Computed values

DD-PBE0 on HSE06 geometries gives a nearest-neighbor P_C–N_C pair in 4H-silicon carbide (4H polytype, charge +1, spin 1/2, on the hexagonal site of C and the hexagonal site of C, about C1 symmetry, nucleus: C with 4 Si at 1.85 to 1.89 Å, 1.85 Å from the atom with the most spin) (remark: sensitive to the k-mesh) an isotropic ¹³C hyperfine coupling a of 55.1 MHz, an axial ¹³C hyperfine coupling b (A∥ = a + 2b) of 2.03 MHz and a net spin on the atom (in its Voronoi cell) of 0.038 electrons.